Simulation summary

Crystal  Symmetry  System  Theory  Remark  Result
Pd4Sc2LaMg  R-3m, #166  (11-20) slab, thickness t = 9.1 Å  PBEsol  -  work function φ 3.6 eV
Ga8P7As  R3  N substituting for P (site 3 of 3), 1 in 14  LDA  -  computed E_LUMO − E_HOMO 0.000 eV
PdSr2Ba  Cmcm, #63  -  HSE12s  -  density of states within about 0.2 eV of the Fermi energy 0.520 states/eV per atom
Ba2Au3Zn4Al  P-4m2  neutral Zn vacancy (site 2 of 3), 40-atom cell  r²SCAN  -  mean outward NN displacement Δr around the defect 0.074 Å; maximum host-atom displacement 0.118 Å
V2CuF12  -  isolated sheet  r2SCAN+rVV10  -  valence band maximum below the vacuum level 8.6 eV
B2 AlRh  -  Re_Rh center, 1/16 substitution  r²SCAN  -  cell length a 2.981 Å; ⟨d⟩ from the doped site to its 8 NNs 2.563 Å; relative variation of the volume per atom 0.365 %
OsRuTe4  P2/m, #10  Os_i[0] center, pure-element reservoirs, 24-atom supercell  LDA  doubtful: it includes the strain energy of another functional's geometry  energy of formation 2.7 eV
BiAs5Sb2Se4Te8  Pm, #6  -  HSE06+D3  -  density 6.300 g cm⁻³; mean nearest-neighbor separation 2.691 Å; cell length a 7.162 Å; cell length b 4.018 Å; cell parameter along the c axis 20.03 Å; lattice angle β of the conventional cell 98.31 degrees
Ni2Zr6Si5Ge  P1, #1  intermediate pair  r²SCAN  doubtful: the reference from which the result counts may be unsound  E(pair) − E(isolated defects) 0.120 eV
chalcopyrite GaCuTe2  -  Sb_Ga center, 1/10 substitution  r2SCAN+rVV10  -  ΔE_sub 2.0 eV
Co5RuTa2  Cmmm, #65  -  PBEsol  -  Debye temperature Θ_D from the average sound velocity 475.0 K
double perovskite CoFeLa2O6  R-3, #148  (11-20) slab, thickness t = 10.9 Å  HSE06  -  valence band maximum below the vacuum level 6.3 eV